Calculated properties

Q: What does the study of a defect in HSE06 (with r2SCAN+rVV10's lattice and size correction) give for Ti on Sb's site in Bi4Sb2S9 in C2/c?
A: The donor ionisation energy E_C − E_D calculated with HSE06 is 0.96 eV, the defect acceptor ionization energy E_A − E_V calculated with HSE06 is 1.80 eV and the HSE06 ionization energy of the deepest defect level, measured from the nearer band edge is 0.96 eV.

Task: estimate the the study of a defect in HSE06 (with r2SCAN+rVV10's lattice and size correction) result for Rh on Mg's site in Mg3CdTe4 in P-4m2.
Answer: donor ionisation energy E_C − E_D calculated with HSE06 2.44 eV, defect acceptor ionization energy E_A − E_V calculated with HSE06 1.71 eV and HSE06 ionization energy of the deepest defect level, measured from the nearer band edge 1.06 eV

Task: estimate the the study of a defect in HSE06 (with r2SCAN+rVV10's lattice and size correction) result for Mo on In's site in SrIn2Te2Se2 in Cccm.
Answer: donor ionisation energy E_C − E_D calculated with HSE06 1.12 eV and HSE06 ionization energy of the deepest defect level, measured from the nearer band edge 1.06 eV

Task: estimate the the study of a defect in HSE06 (with r2SCAN's lattice and size correction) result for substitutional bismuth on the cadmium site in Cd2ZnTe2Se in Cmc2_1, No. 36.
Answer: donor ionisation energy E_C − E_D calculated with HSE06 0.05 eV and HSE06 ionization energy of the deepest defect level, measured from the nearer band edge 0.05 eV

Task: estimate the the study of a defect in HSE06 (with r2SCAN's lattice and size correction) result for P on Ga's site in Ga3AlO6 in P-1.
Answer: donor ionisation energy E_C − E_D calculated with HSE06 0.21 eV and HSE06 ionization energy of the deepest defect level, measured from the nearer band edge 0.21 eV

Task: estimate the the study of a defect in HSE06 (with r2SCAN+rVV10's lattice and size correction) result for substitutional arsenic on the selenium site in ordered Mg0.75Cd0.25Se in P-43m, No. 215.
Answer: donor ionisation energy E_C − E_D calculated with HSE06 2.20 eV, defect acceptor ionization energy E_A − E_V calculated with HSE06 1.34 eV and HSE06 ionization energy of the deepest defect level, measured from the nearer band edge 1.34 eV

Task: estimate the the study of a defect in HSE06 (with r2SCAN's lattice and size correction) result for substitutional molybdenum on the aluminum site in hexagonal SrAl2O4 in P6_3, No. 173.
Answer: donor ionisation energy E_C − E_D calculated with HSE06 1.48 eV, defect acceptor ionization energy E_A − E_V calculated with HSE06 5.24 eV and HSE06 ionization energy of the deepest defect level, measured from the nearer band edge 2.79 eV

Task: estimate the the study of a defect in HSE06 (with r2SCAN's lattice and size correction) result for substitutional gallium on the magnesium site in wolframite-type MgMoO4.
Answer: donor ionisation energy E_C − E_D calculated with HSE06 0.63 eV and HSE06 ionization energy of the deepest defect level, measured from the nearer band edge 0.63 eV

Task: estimate the a hydrogen-like model (on r2SCAN's band mass) result for Ga on Zn's site in CdZnSn2As4 in I-4 (remark: a hydrogen-like estimate).
Answer: donor ionisation energy E_C − E_D calculated with HSE06 0.00 eV and HSE06 ionization energy of the deepest defect level, measured from the nearer band edge 0.00 eV

Task: estimate the a hydrogen-like model (on r2SCAN's band mass) result for substitutional tin on the indium site in bixbyite In2O3 (remark: a hydrogen-like estimate).
Answer: donor ionisation energy E_C − E_D calculated with HSE06 0.03 eV and HSE06 ionization energy of the deepest defect level, measured from the nearer band edge 0.03 eV

Task: estimate the a hydrogen-like model (on r2SCAN+rVV10's band mass) result for substitutional yttrium on the barium site in Ba4Bi2O in I4mm, No. 107 (remark: a hydrogen-like estimate).
Answer: donor ionisation energy E_C − E_D calculated with HSE06 0.01 eV and HSE06 ionization energy of the deepest defect level, measured from the nearer band edge 0.01 eV

Task: estimate the the study of a defect in HSE06 (with r2SCAN's lattice and size correction) result for interstitial iron in ordered In0.5Al0.5P in P-4m2, No. 115.
Answer: donor ionisation energy E_C − E_D calculated with HSE06 0.13 eV, defect acceptor ionization energy E_A − E_V calculated with HSE06 2.24 eV and HSE06 ionization energy of the deepest defect level, measured from the nearer band edge 0.63 eV

Q: What does the study of a defect in HSE06 (with r2SCAN+rVV10's lattice and size correction) give for interstitial fluorine in MgHg2Te3 in Cc, No. 9?
A: The donor ionisation energy E_C − E_D calculated with HSE06 is 0.95 eV, the defect acceptor ionization energy E_A − E_V calculated with HSE06 is 0.11 eV and the HSE06 ionization energy of the deepest defect level, measured from the nearer band edge is 0.11 eV.

Task: estimate the the study of a defect in HSE06 (with r2SCAN's lattice and size correction) result for interstitial hydrogen in Sr3(BO3)2 in R-3c, No. 167.
Answer: donor ionisation energy E_C − E_D calculated with HSE06 2.63 eV, defect acceptor ionization energy E_A − E_V calculated with HSE06 3.66 eV, HSE06 ionization energy of the deepest defect level, measured from the nearer band edge 2.63 eV and formation energy of interstitial H⁺ at the valence band maximum (HSE06, relative to H2 gas) -1.41 eV

Task: estimate the a hydrogen-like model (on r2SCAN's band mass) result for substitutional indium on the magnesium site in ordered Mg0.125Zn0.875Se in F-43m, No. 216 (remark: a hydrogen-like estimate).
Answer: donor ionisation energy E_C − E_D calculated with HSE06 0.02 eV and HSE06 ionization energy of the deepest defect level, measured from the nearer band edge 0.02 eV

Q: What does a hydrogen-like model (on r2SCAN's band mass) give for substitutional silicon on the indium site in InSbSe3 in Pnma, No. 62 (remark: a hydrogen-like estimate)?
A: The donor ionisation energy E_C − E_D calculated with HSE06 is 0.01 eV and the HSE06 ionization energy of the deepest defect level, measured from the nearer band edge is 0.01 eV.

Task: estimate the the study of a defect in HSE06 (with r2SCAN's lattice and size correction) result for a selenium-site vacancy in ordered Mg0.25Zn0.75Se in I-42m, No. 121.
Answer: donor ionisation energy E_C − E_D calculated with HSE06 1.04 eV, defect acceptor ionization energy E_A − E_V calculated with HSE06 2.64 eV and HSE06 ionization energy of the deepest defect level, measured from the nearer band edge 1.04 eV

Task: estimate the the study of a defect in HSE06 (with r2SCAN+rVV10's lattice and size correction) result for Zr on Sr's site in Sr2SeBr2 in P-3m1.
Answer: donor ionisation energy E_C − E_D calculated with HSE06 1.30 eV, defect acceptor ionization energy E_A − E_V calculated with HSE06 3.94 eV and HSE06 ionization energy of the deepest defect level, measured from the nearer band edge 2.03 eV

Q: What does a hydrogen-like model (on r2SCAN's band mass) give for interstitial Mg in CuHg2BSe4 in I-4 (remark: a hydrogen-like estimate)?
A: The donor ionisation energy E_C − E_D calculated with HSE06 is 0.00 eV and the HSE06 ionization energy of the deepest defect level, measured from the nearer band edge is 0.01 eV.

Q: What does the study of a defect in HSE06 (with r2SCAN+rVV10's lattice and size correction) give for W on In's site in InGa3Sb4 in P-43m?
A: The donor ionisation energy E_C − E_D calculated with HSE06 is 0.10 eV and the HSE06 ionization energy of the deepest defect level, measured from the nearer band edge is 0.10 eV.

Q: What does the study of a defect in HSE06 (with r2SCAN's lattice and size correction) give for substitutional chromium on the gallium site in BaGa4O7 in C2/c, No. 15?
A: The donor ionisation energy E_C − E_D calculated with HSE06 is 1.74 eV, the defect acceptor ionization energy E_A − E_V calculated with HSE06 is 4.20 eV and the HSE06 ionization energy of the deepest defect level, measured from the nearer band edge is 1.74 eV.

Task: estimate the the study of a defect in HSE06 (with r2SCAN+rVV10's lattice and size correction) result for substitutional tungsten on the zirconium site in ZrSe2 in P-3m1, No. 164.
Answer: donor ionisation energy E_C − E_D calculated with HSE06 0.68 eV, defect acceptor ionization energy E_A − E_V calculated with HSE06 0.57 eV and HSE06 ionization energy of the deepest defect level, measured from the nearer band edge 0.41 eV

Q: What does the study of a defect in HSE06 (with r2SCAN's lattice and size correction) give for interstitial carbon in Cu2CdGeTe2S2 in C2, No. 5?
A: The donor ionisation energy E_C − E_D calculated with HSE06 is 0.97 eV and the HSE06 ionization energy of the deepest defect level, measured from the nearer band edge is 0.20 eV.

Q: What does the study of a defect in HSE06 (with r2SCAN's lattice and size correction) give for substitutional lithium on the titanium site in TiO2-II in Pbcn, No. 60?
A: The donor ionisation energy E_C − E_D calculated with HSE06 is 2.89 eV, the defect acceptor ionization energy E_A − E_V calculated with HSE06 is 1.34 eV and the HSE06 ionization energy of the deepest defect level, measured from the nearer band edge is 1.34 eV.